## monoclinic zirconium(IV) oxide in P2₁/c, (C_O–Sr_Zr) defect complex, charge -2, on the O site with 4 Zr at 2.15 to 2.27 Å, atom: Sr with 6 O at 2.30 to 2.50 Å and 1 C at 2.54 Å, part of the defect
HSE06 ΔSCF on r²SCAN geometries results
remark: such values missed their lab check, which had only other elements
Sr 3d core-level shift with respect to Sr_Zr in the -2 charge state: 0.26 eV

## loss of one H atom from adsorbed HCOOH to the Ir(111) surface, leaving COOH* and H*, at a CH₂CHCH₂ precoverage of 2.9 per nm², slab cell with a surface area of 1.03 nm²
RPBE//rev-vdW-DF2 results
activation barrier for the back reaction starting from separately adsorbed products: 1.44 eV
transition-state energy relative to that on the clean surface, both referenced to the gas phase: 0.64 eV